DFT results

According to r2SCAN, monoclinic IrAuSb4 [P21/c] has a distance between the nearest iridium and antimony atoms of 2.62 Å and a distance between the nearest gold and antimony atoms of 2.75 Å.

According to r2SCAN+rVV10, triclinic C8H12N6O3 [P-1] has a distance between the nearest hydrogen and oxygen atoms of 0.98 Å, a distance between the nearest hydrogen and nitrogen atoms of 1.01 Å, a distance between the nearest carbon and hydrogen atoms of 1.08 Å, a distance between the nearest carbon and oxygen atoms of 1.27 Å and a distance between the nearest carbon and nitrogen atoms of 1.30 Å.

According to r2SCAN, monoclinic K2BaHgF6 [P21/c] has a distance between the nearest mercury and fluorine atoms of 2.29 Å, a distance between the nearest barium and fluorine atoms of 2.55 Å and a distance between the nearest potassium and fluorine atoms of 2.64 Å.

At the r2SCAN level, orthorhombic Ba2MgIr4Si4 [Cmcm] shows a distance between the nearest iridium and silicon atoms of 2.32 Å, a distance between the nearest magnesium and iridium atoms of 2.82 Å and a distance between the nearest barium and silicon atoms of 3.42 Å.

At the r2SCAN+rVV10 level, cubic (NH4)2PdCl6 [Fm-3m] shows a distance between the nearest nitrogen and hydrogen atoms of 1.02 Å and a distance between the nearest palladium and chlorine atoms of 2.33 Å.

At the r2SCAN+rVV10 level, monoclinic Bi2AlS4Br [C2/m] shows a distance between the nearest aluminum and sulfur atoms of 2.39 Å, a distance between the nearest bismuth and sulfur atoms of 2.65 Å and a distance between the nearest bismuth and bromine atoms of 3.18 Å.

At the r2SCAN+rVV10 level, tetragonal NpCl5 [I4/m] shows a distance between the nearest neptunium and chlorine atoms of 2.46 Å.

According to r2SCAN+U, orthorhombic Sr4CoTaO8 [Cmmm] has a distance between the nearest cobalt and oxygen atoms of 1.90 Å, a distance between the nearest tantalum and oxygen atoms of 1.95 Å and a distance between the nearest strontium and oxygen atoms of 2.45 Å.

At the r2SCAN level, orthorhombic YSc5Zn6 [Immm] shows a distance between the nearest scandium and zinc atoms of 2.84 Å and a distance between the nearest yttrium and zinc atoms of 3.01 Å.

According to r2SCAN, Hf2Co3Ni4 [Fmmm] has a smallest cobalt–cobalt separation d_min of 2.28 Å, a smallest nickel–nickel separation d_min of 2.34 Å and a distance between the nearest hafnium and nickel atoms of 2.68 Å.

According to r2SCAN+rVV10, monoclinic C14H17NO2 [P21] has a distance between the nearest carbon and hydrogen atoms of 1.08 Å, a distance between the nearest carbon and oxygen atoms of 1.23 Å, a distance between the nearest carbon and nitrogen atoms of 1.36 Å and a smallest carbon–carbon separation d_min of 1.39 Å.

According to r2SCAN+rVV10, triclinic C6H16Cl2P2Sn [P-1] has a distance between the nearest carbon and hydrogen atoms of 1.09 Å, a distance between the nearest carbon and phosphorus atoms of 1.81 Å, a distance between the nearest tin and phosphorus atoms of 2.66 Å and a distance between the nearest hydrogen and chlorine atoms of 2.69 Å.

According to r2SCAN+rVV10, rhombohedral ordered Ba2AsBr0.75Cl0.25 [R-3m] has a distance between the nearest barium and arsenic atoms of 3.23 Å, a distance between the nearest barium and chlorine atoms of 3.46 Å and a distance between the nearest barium and bromine atoms of 3.48 Å.

At the r2SCAN level, rhombohedral Mg6Zn7 [R-3m] shows a smallest zinc–zinc separation d_min of 2.55 Å and a smallest magnesium–magnesium separation d_min of 2.84 Å.

According to r2SCAN, rhombohedral SrMgAg4In2 [R-3m] has a distance between the nearest magnesium and silver atoms of 2.70 Å, a distance between the nearest silver and indium atoms of 2.79 Å and a distance between the nearest strontium and silver atoms of 3.33 Å.

At the r2SCAN level, orthorhombic ZrRhPdCu [Pmmm] shows a distance between the nearest palladium and copper atoms of 2.69 Å and a distance between the nearest zirconium and rhodium atoms of 2.69 Å.

At the r2SCAN level, rhombohedral Na6UO6 [R-3] shows a distance between the nearest uranium and oxygen atoms of 2.11 Å and a distance between the nearest sodium and oxygen atoms of 2.29 Å.

At the r2SCAN level, rhombohedral Ru [R-3m] shows a smallest ruthenium–ruthenium separation d_min of 2.60 Å.

At the r2SCAN+rVV10 level, trigonal CsCaBiI6 [P312] shows a distance between the nearest bismuth and iodine atoms of 3.09 Å, a distance between the nearest calcium and iodine atoms of 3.12 Å and a distance between the nearest cesium and iodine atoms of 3.75 Å.

At the r2SCAN level, orthorhombic Sr2Ge3 [Cmcm] shows a smallest germanium–germanium separation d_min of 2.52 Å and a distance between the nearest strontium and germanium atoms of 3.21 Å.

At the r2SCAN+rVV10 level, orthorhombic MgSb [Pbca] shows a distance between the nearest magnesium and antimony atoms of 2.88 Å.

At the r2SCAN+rVV10 level, C27H20Br2O3 [P1] shows a distance between the nearest carbon and hydrogen atoms of 1.08 Å, a distance between the nearest carbon and oxygen atoms of 1.21 Å, a smallest carbon–carbon separation d_min of 1.38 Å and a distance between the nearest carbon and bromine atoms of 1.90 Å.

According to r2SCAN, AcNpPO2 [Cmcm] has a distance between the nearest neptunium and oxygen atoms of 2.08 Å, a distance between the nearest actinium and oxygen atoms of 2.65 Å and a distance between the nearest neptunium and phosphorus atoms of 2.84 Å.

According to r2SCAN, orthorhombic Y3CuAg [Cmcm] has a distance between the nearest yttrium and silver atoms of 3.06 Å and a distance between the nearest yttrium and copper atoms of 3.06 Å.